Computed values

O vacancy near the interface between amorphous SiO2 and monolayer MoS2, SiO2 on top, 8.0 Å into the amorphous SiO2 from interface 1, total charge 0, reaction: Si-Si + a free H atom → Si• + H-Si, or a bridge of H
functional: HISS
remark: one path at one site in one model; may include a change elsewhere in the stack; not checked against measurements
initial-state energy referenced to the neutral site and a free hydrogen atom: 0.14 eV
relative energy of the transition state, referenced to the neutral site plus a free H atom: 0.20 eV
relative energy of the final state, neutral site plus free H atom as reference: -1.61 eV